[r2SCAN+U] ilmenite-type manganese metastannate in R-3: rigidity modulus = 57 GPa, Young's modulus (Y) = 152 GPa
[r²SCAN] CaB2C6 in P6/mmm: rigidity modulus = 82 GPa, Young's modulus (Y) = 206 GPa
[r2SCAN+rVV10] barium bromoiodide (BaIBr) in Pnma: rigidity modulus = 14 GPa, Young's modulus (Y) = 37 GPa
[r²SCAN] 413 MAX phase AlTi4N3: rigidity modulus = 163.8 GPa, Young's modulus (Y) = 391 GPa [experimental value: shear modulus = 127 GPa, Young's modulus = 310 GPa (polycrystal, under 1 vol% TiN)]
[r2SCAN+U] Li2Mo4O13 in P-1: rigidity modulus = 25 GPa, Young's modulus (Y) = 66 GPa
[r²SCAN] TiCrAs in P-62m: rigidity modulus = 74 GPa, Young's modulus (Y) = 183 GPa
[r²SCAN] Ca2BeN2 in I4/mmm: rigidity modulus = 44 GPa, Young's modulus (Y) = 113 GPa
[r²SCAN] La2Co2Rh3B4 in Fmmm: rigidity modulus = 95 GPa, Young's modulus (Y) = 244 GPa